Crystal  Case  Functional  Remark  Mean H-C ICOHP (added H bonded to 1 C) [eV]  Mean H-C bond order ICOBI (added H bonded to 1 C)
initially bare diamond(100), with symmetric dimers (2×1), after adsorbing 4.0 HF per nm²  cell area 1.01 nm²  r2SCAN+rVV10  from a provisional projection; r2SCAN+rVV10's magnetism here may be an artefact  -8.31  0.90